Cu2GeSTe2 (Cm, #8), neutral Cu on the Ge site, 30-atom cell | LDA | density of states within about 0.4 eV of the Fermi energy: 0.450 states/eV per atom
Ni2Ru2Mo(110) surface (I4mm, #107), 3.7 Å film | PBEsol | density of states within about 0.2 eV of the Fermi energy: 1.500 states/eV per atom
V2TiHfN4(11-20) surface (R3m, #160), 4.5 Å film | r2SCAN | E_vac − E_F: 3.4 eV
Ga2Mn2Si, (0001) film, about 10 Å thick (on the ordered crystal's own axes), with Pb for the outermost Ga | PBEsol | density of states within about 0.2 eV of the Fermi energy: 0.544 states/eV per atom | degree of spin polarisation around E_F: -0.24 % | highest spin magnetic moment among all atomic sites: 2.017 μB
TiMn2Se4(010) surface (Cm, #8), 7.0 Å film | PBEsol | E_vac − E_F: 4.9 eV
Y2Ir3GaSi4 (P-4m2), Cd substituting for Ga, 1 in 4 | rev-vdW-DF2 (remark: doubtful: it includes the strain energy of another functional's geometry) | substitution energy: 0.6 eV
Ta8Nb (I4/mmm, #139) | r2SCAN | density: 15.76 g cm⁻³ | average nearest-neighbor distance: 2.856 Å | a: 9.917 Å | lattice parameter c: 3.302 Å | mean interatomic distance between tantalum and its 8 nearest neighbouring atoms: 2.862 Å
Pt2Nb2S7Br (Cm, #8), far pair | TPSS (remark: doubtful: it includes the strain energy of another functional's geometry) | E_int of the pair (< 0 for attraction): 0.980 eV
FeNi3(100) surface (P4/nmm, #129), 4.9 Å film | r2SCAN | E_vac − E_F: 4.3 eV
LaAuGa2 (Cmcm) | vdW-DF2 | volume: 24 Å³ per atom
NiNbGe (Pnma, #62) | r2SCAN | density of states within about 0.4 eV of the Fermi energy: 0.591 states/eV per atom
InHf5 (P4/mmm, #123) | r2SCAN | density of states within about 0.4 eV of the Fermi energy: 0.987 states/eV per atom
ordered GaAs0.25Sb0.75 (Cm, #8), neutral Ga vacancy (site 3 of 6), 32-atom cell | r2SCAN | calculated maximum gap around the Fermi energy: 0.201 eV | calculated highest occupied to lowest unoccupied eigenvalue gap: 0.000 eV; vs experimental value: undoped GaAs0.25Sb0.75 (alloy, F-43m): band gap 0.68 eV (polycrystal, 300 K, optical)
Ag3Au2Y3 (P31m, #157), neutral C in an interstitial position, 24-atom cell, from the pure elements | r2SCAN | defect formation energy: 1.6 eV
ReTl2Cl2Br4(001) surface (C2/m, #12), 11.8 Å film | SCAN+rVV10 (remark: not the ground state) | highest spin magnetic moment among all atomic sites: 2.398 μB
Ni2Pd5Co3 (P3m1, #156), Ag on the Ni site (site 1 of 2), 16.7% Ag | LDA | density of states within about 0.4 eV of the Fermi energy: 1.264 states/eV per atom | degree of spin polarisation around E_F: -55.13 % | M_tot per cell: 23.78 μB | highest spin magnetic moment among all atomic sites: 1.935 μB
Al2Ga3N2P3 (I-4m2, #119) | r2SCAN | electron band mass: 0.16 m_0
Ga4Ni2CoCa (R-3m, #166) | r2SCAN | density of states within about 0.2 eV of the Fermi energy: 0.500 states/eV per atom
Bi2SrLi4 (R-3m, #166), neutral Bi vacancy, 49-atom cell | HSE06 (remark: doubtful) | M_tot per cell: 1 μB
VPd2Zn (P4/mmm), neutral Pd-on-Zn antisite, 32-atom cell | PBEsol | density of states within about 0.4 eV of the Fermi energy: 0.685 states/eV per atom
CsCl-type AlRu, Be on the Ru site, 1 in 16 | PBEsol+DMFT | highest long-lived on-site d-electron moment in the paramagnetic (PM) phase: 0.123 μB | maximum equal-time d-shell moment: 1.393 μB
Ti5Nb3C2N6 (Pm), Sb substituting for Nb (next to 1 C and 5 N), 1 in 6 | r2SCAN | a: 5.345 Å | lattice constant b: 3.089 Å | lattice parameter c: 10.18 Å | mean dopant–neighbour distance over the 6 closest atoms: 2.236 Å | volume change per atom: 2.132 %
wolframite-type VInO4 (P2/c, #13), Hg on the In site, 1 in 4 | r2SCAN+rVV10 | substitution energy: 5.1 eV
Ga7Te10 (R32, #155), Li on the Te site (site 3 of 5), 1 in 20 | PET-OMat-S (machine-learned potential) | substitution energy: -0.3 eV